PET-OMat-S (machine-learned potential) gives ordered PbS0.2Te0.8 (space group R3m, #160) (remark: doubtful: it relaxed to a cell whose proportions differ from the given one's by over 8%) a volume of 44.1 Å³ per atom.
r²SCAN predicts that In3Al2P3As2 (space group Imm2, #44) has a volume of 24.5 Å³ per atom.
r²SCAN gives K2AlGaTe4 (space group I-42m, #121) a volume of 32.7 Å³ per atom.
GFN1-xTB (tight binding) gives WTiMoS6 (space group P3m1, #156) (remark: doubtful: it relaxed to a cell whose proportions differ from the given one's by over 8%) a volume of 17.1 Å³ per atom.